Formula	Symmetry	System	Method	Remark	Result
P212121 BaGeO3(001) on C2/m Ga2O3(100)	-	-	r2SCAN+rVV10	-	work of separation 1.03 J m⁻²; minimum distance across the interface d_min 1.96 Å; potential step due to the interface dipole -1.62 eV
CdF2 (110)/ZnO (11-20) junction, coincidence cell 3	-	-	r2SCAN+rVV10 with HSE06 band edges	-	valence band discontinuity ΔE_v (positive if higher in CdF2) -2.18 eV; conduction band discontinuity ΔE_c (positive if higher in CdF2) 0.524 eV
CdTe (110) with a ScF3 (110) overlayer	-	-	r2SCAN+rVV10	-	work of separation 0.452 J m⁻²; minimum distance across the interface d_min 2.30 Å; potential step due to the interface dipole 1.56 eV
Al (111) with a TiSi (001) overlayer	-	-	r2SCAN+rVV10	-	work of separation 2.34 J m⁻²; minimum distance across the interface d_min 2.49 Å; work function of TiSi minus that of Al -0.146 eV
bilayer with PtS2 on top of SnS2	-	-	r2SCAN+rVV10 with HSE06 band edges	-	conduction band discontinuity ΔE_c (positive if higher in PtS2) 0.667 eV
Fm-3m Al(100) on Fd-3m HfMo2(111), fit 4	-	-	r2SCAN+rVV10	-	work of separation 4.52 J m⁻²; minimum distance across the interface d_min 2.61 Å; work function of Al minus that of HfMo2 -0.358 eV
zinc-blende BN (110) with an Er (10-11) overlayer	-	-	r2SCAN+rVV10	-	minimum distance across the interface d_min 2.29 Å; potential step due to the interface dipole -1.54 eV
Pnma Ni2Ge(101) on C2 BaTi2O5(10-1)	-	-	r2SCAN+rVV10	this method failed a lab check: work of separation	work of separation 1.45 J m⁻²
TiNiSn (110) with a Cr2AlC (10-10) overlayer	-	-	r2SCAN+rVV10	-	minimum distance across the interface d_min 1.99 Å; potential step due to the interface dipole 0.0694 eV
F-43m ScPtSb(100) on F-43m AlSb(100), fit 2	-	-	r2SCAN+rVV10 with HSE06 band edges	-	valence band discontinuity ΔE_v (positive if higher in ScPtSb) 0.714 eV; conduction band discontinuity ΔE_c (positive if higher in ScPtSb) -0.0633 eV
monolayer PdS2/Tl (0001)	-	-	r2SCAN+rVV10	-	rigid work of separation 0.524 J m⁻²; interfacial spacing 2.79 Å; contact work function 3.61 eV; vacuum level with the sheet relative to that without it 0.780 eV
BaMgF4 (010) with a Zn2SnO4 (001) [spinel (100)] overlayer	-	-	r2SCAN+rVV10	-	work of separation 0.948 J m⁻²; minimum distance across the interface d_min 2.03 Å; potential step due to the interface dipole 0.132 eV
Ti2O3 (01-12)/AlGaN2 (100) [wurtzite (11-20)] Schottky contact	-	-	r2SCAN+rVV10 with HSE06 band edges	this method failed a lab check: a barrier's change between two metals on one substrate	Schottky barrier Φ_n 1.17 eV; Schottky barrier Φ_p 3.21 eV
Pm-3m Sc3InN(100) on P4/mmm TlAlF4(001)	-	-	r2SCAN+rVV10 with HSE06 band edges	this method failed a lab check: a barrier's change between two metals on one substrate	Schottky barrier Φ_n 1.47 eV; Schottky barrier Φ_p 3.80 eV
AlGa3N4 (010) [wurtzite (11-20)] with a SrAg5 (0001) overlayer	-	-	r2SCAN+rVV10	this method failed a lab check: work of separation	work of separation 1.37 J m⁻²
NdTe (100)/hexagonal MoTe2 (0001) Schottky contact	-	-	r2SCAN+rVV10 with HSE06 band edges	this method failed a lab check: a barrier's change between two metals on one substrate; 4f levels left out	Schottky barrier Φ_n 0.346 eV; Schottky barrier Φ_p 0.863 eV
CaI2 on HfS3	-	-	HSE06 with r2SCAN's spin-orbit shift	-	computed bandgap of HfS3 1.94 eV; computed bandgap of CaI2 4.65 eV
MgO (100) with a TiN (100) overlayer	-	-	r2SCAN+rVV10	this method failed a lab check: work of separation	work of separation 2.51 J m⁻²
LaOI on WTeSe	-	-	r2SCAN+rVV10 with HSE06 band edges	this method failed a lab check: barrier for holes	valence band discontinuity ΔE_v (positive if higher in WTeSe) 1.61 eV
Y5ZrN6	C2/m	(30-1) surface	DFT (r2SCAN)	-	surface formation energy 1.21 J m⁻²
AgCd2GaS4 (010)/RbErS2 (0001) junction	-	-	r2SCAN+rVV10 with HSE06 band edges	4f levels left out	valence band discontinuity ΔE_v (positive if higher in AgCd2GaS4) -1.90 eV; conduction band discontinuity ΔE_c (positive if higher in AgCd2GaS4) -2.83 eV
InP (111)A/Na3As (0001) junction, coincidence cell 2	-	-	r2SCAN+rVV10 with HSE06 band edges	-	valence band discontinuity ΔE_v (positive if higher in InP) 0.0199 eV; conduction band discontinuity ΔE_c (positive if higher in InP) 0.685 eV
tetragonal GeO2 (100) with a SrAl4O7 (100) overlayer	-	-	r2SCAN+rVV10	-	work of separation 1.02 J m⁻²; minimum distance across the interface d_min 1.81 Å; potential step due to the interface dipole -2.45 eV
rhombohedral Al2O3 (0001) with a CrSb (0001) overlayer	-	-	r2SCAN+rVV10	-	minimum distance across the interface d_min 2.13 Å; potential step due to the interface dipole 0.239 eV